At the DFT (PBE) level, monoclinic Li₂AlInW₄O₁₆ (No. 5) shows a mixing energy relative to LiAlW₂O₈ and LiInW₂O₈ in the P2 structure of 11.98 meV/atom.